DFT results

With PBEsol on HSE06 geometries, we obtain for a Co atom occupying a Mg lattice site in B1 MgO (charge 0, spin 3/2, about D2h symmetry) (remark: a mean over unlike nuclei or directions; another electronic state than HSE06's) a net spin on all the Co atoms of 2.55 electrons, a net spin on all the Mg atoms of 0.02 electrons and a net spin on all the O atoms of 0.42 electrons.